Computed values

Task: estimate the DFT-r2SCAN result for the (201) surface of epsilon1-Cu3Ge (space group Pmmn).
Answer: work function 4.59 eV
Measurements on Cu3Ge (ε1, orthorhombic, Pmmn) find a work function of 4.47 eV (film, epitaxial on c-plane sapphire, average, calibrated against HOPG, KPFM).

Task: estimate the DFT-r2SCAN result for the (001) face of CaNi2As2 (space group I4/mmm) (no spin).
Answer: work function 2.51 eV